{"compound": "Pb2ZrTiO6", "space_group": "#160", "method": "PBE0", "calculated smallest valence-to-conduction band gap at the same k-point [eV]": 4.994}
{"compound": "In2Al3P2As3", "space_group": "#160", "method": "HSE06+D3(BJ)", "calculated smallest valence-to-conduction band gap at the same k-point [eV]": 1.662}
{"compound": "HgBe3S2Se2", "space_group": "#25", "method": "LDA", "calculated smallest valence-to-conduction band gap at the same k-point [eV]": 1.478}
{"compound": "CuPt-ordered GaP0.5As0.5", "space_group": "#160", "method": "PBE0", "calculated smallest valence-to-conduction band gap at the same k-point [eV]": 2.607, "experimental value": "GaP0.5As0.5 (alloy, F-43m): smallest direct gap = 2.04 eV (polycrystal, 1e+17 carriers per cm³, 300 K, electroreflectance)"}
{"compound": "YScInN3", "space_group": "#107", "method": "GW (G0W0 from PBE)", "calculated smallest valence-to-conduction band gap at the same k-point [eV]": 1.456}
{"compound": "NaYOS", "space_group": "#25", "method": "PBE", "calculated smallest valence-to-conduction band gap at the same k-point [eV]": 1.963}
{"compound": "SiGe", "space_group": "Ama2", "method": "PBE0", "calculated smallest valence-to-conduction band gap at the same k-point [eV]": 1.723}
{"compound": "BiSbSe3", "space_group": "R3m", "method": "r2SCAN", "calculated smallest valence-to-conduction band gap at the same k-point [eV]": 0.250}